{"formula": "α-cristobalite SiO2(101) with 4.9 single silanols per nm²", "case": "band of the O-H stretch of OH bonded to Si (one mode per cell) at the reacting site before the step Y-O-H* + HfCl4 → Y-O-HfCl3* + HCl (earlier: YCp3 binds at O-H and loses Cp as CpH, then H2O replaces the grafted group's Cp with OH, releasing CpH (twice)), 1.6 nm² cell", "xc": "r2SCAN+rVV10", "remark": "such values missed their lab check in r2SCAN+rVV10; one OH had gained or lost an atom beforehand, which the equation doesn't show; noisy force constants", "vibrational frequency in the harmonic approximation [cm-1]": 3796, "fundamental frequency in the Morse oscillator model [cm-1]": 3609, "harmonic vibrational frequency upon H-to-D isotopic substitution [cm-1]": 2764}